First-principles data

Ca7UP2 (space group R-3m); DFT-r2SCAN; heat of formation -0.57 eV per atom
HfTaB4 (space group Immm); DFT-r2SCAN; volume 9.5 A^3/atom
Pb2XeI2F2 (space group I4/mmm); r²SCAN+rVV10; volume 30.7 A^3/atom
Cr2ClF5 (space group C2); r²SCAN+U; calculated band gap Eg 2.52 eV
Na2CuCoF6 (space group P2_1/c); DFT-r2SCAN; heat of formation -2.43 eV per atom
YB2C (space group Pbam), temperature: 3200; PET-MAD; CTE anisotropy Δα (max − min over a, b and c) between 300 K and 3200 K, from MD using a universal MLIP 4.9 10⁻⁶/K
antiperovskite Mg3BiN; DFT-r2SCAN; mass per unit volume 5.79 g/cc; signed distance to the hull of all other phases (positive above) -12 meV atom⁻¹; cohesive energy 3.08 eV per atom
WReCo2Si2 (space group Cmc2_1); DFT-r2SCAN; heat of formation -0.34 eV per atom